First-principles data

According to HSE06, a Cd atom occupying a Si lattice site in β-Si3N4 in P63/m (spin state with total moment 2 μB for defect charge 0 and 1 μB for defect charge -1) (remark: the spin is unsure; such values missed their lab check) has an effective phonon energy at charge 0, 0/-1 configuration coordinate of 41 meV, a Franck–Condon energy EFC in final charge state -1, from the ground-state geometry of initial charge state 0 of 0.73 eV, a SHR in charge state -1, from the geometry of charge state 0 of 12, an effective phonon energy at charge -1, 0/-1 configuration coordinate of 49 meV and a luminescence band width at 0 K for capture of an electron by the defect with charge 0 of 0.55 eV.
At the r²SCAN ΔSCF on r²SCAN+rVV10 geometries level, a C atom (bonded to 3 H and C; one of 2 alike) of intact adsorbed AlMe2(OiPr) on hydroxylated monoclinic HfO2(-111), with 2.3 terminal OH and 2.3 bridging OH per nm² (coverage 0.76 per nm²) (remark: its lab check passed, but had no case like this) shows a C 1s core ionization energy (relative to the vacuum level of the surface with no adsorbate, calibrated using one experimental peak) of 289.36 eV.
According to r2SCAN, S on O's site next to interstitial O in alpha-quartz SiO2 in P3221 (charge -2) (remark: such values missed their lab check) has an initial-state EB(defective) − EB(pristine) for O 1s, averaged over 2 atoms 1.5 Å from the defect center of -1.95 eV, an O 1s EB(defective) − EB(pristine) in the initial-state picture for an atom 1.7 Å from the defect centre of -1.78 eV, an O 1s EB(defective) − EB(pristine) in the initial-state picture for an atom 2.3 Å from the defect centre of -3.07 eV, an O 1s EB(defective) − EB(pristine) in the initial-state picture for an atom 3.4 Å from the defect centre of -1.46 eV, an O 1s EB(defective) − EB(pristine) in the initial-state picture for an atom 3.6 Å from the defect centre of -1.60 eV and an O 1s EB(defective) − EB(pristine) in the initial-state picture for an atom 4.0 Å from the defect centre of -2.27 eV.
At the r2SCAN level, interstitial O complexed with a C atom occupying an Al lattice site in corundum (Al2O3) (net charge -1 e) shows a QTAIM charge of a single Al atom 2.8 Å away from the defect centre of 2.51 e, a mean Bader charge on 2 Al atoms at 2.9 Å from the defect centre of 2.51 e, a QTAIM charge of a single O atom 2.9 Å away from the defect centre of -1.67 e, a QTAIM charge of a single Al atom 3.0 Å away from the defect centre of 2.51 e, a QTAIM charge of a single Al atom 3.1 Å away from the defect centre of 2.51 e and a mean Bader charge on 2 Al atoms at 3.2 Å from the defect centre of 2.51 e.
At the optB88-vdW//rev-vdW-DF2 level, CH3NCN on Si-terminated CoSi2(111) (remark: the same calculation in rev-vdW-DF2 missed its lab check) shows an E_form (ref. CH4(g), NH3(g), H2(g)) of 3.07 eV.
At the ωB97M-V/SMD//B3LYP-D4 level, the aqueous cleavage of the Si-O bond of SiH(OH)2-OSiH3 (a cluster model of hydrogen silsesquioxane) by acid hydrolysis with H3O⁺ (3 further explicit waters, etchant at 1 mol/L, associative path) (remark: this method missed its lab check; the change with temperature is unreliable; probably too high, as the hydronium must stay beside the bond) shows a Gibbs free energy of activation ΔG‡ at 80 °C for the greatest climb from the reactants or any previously reached minimum of 95.2 kJ/mol, a decadic logarithm of the Eyring–Polanyi rate per bond in s⁻¹ at 80 °C with etchant at 1 mol dm⁻³ of -1.2, a Gibbs free energy of activation ΔG‡ at 160 °C for the greatest climb from the reactants or any previously reached minimum of 111.4 kJ/mol and a decadic logarithm of the Eyring–Polanyi rate per bond in s⁻¹ at 160 °C with etchant at 1 mol dm⁻³ of -0.5.
According to r²SCAN+rVV10, wurtzite AlN with Zr on 12.5% of the cation sites and compensating vacancies on 4.17% of the cation sites (stress-free, one quasi-random Al40Zr6N48 cell, single domain) (remark: this method missed its lab check) has a piezoelectric coefficient d33 of 11.9 pm/V, a piezoelectric coefficient d31 of -4.0 pm/V, a piezoelectric coefficient d15 of -2.5 pm/V and a clamped-film piezoelectric coefficient d33,f along c of 8.58 pm/V.
According to PBE0-D3(BJ)//ωB97X-D3(BJ), gaseous SiCl(OEt) (name: chloro(ethoxo)silicon) (remark: not checked against measurements) has a first vertical ionization energy of 9.51 eV, an IP_ad of 8.83 eV, an electron affinity (adiabatic) of 0.55 eV and an E(neutral) − E(anion) at the anion's equilibrium geometry of 1.01 eV.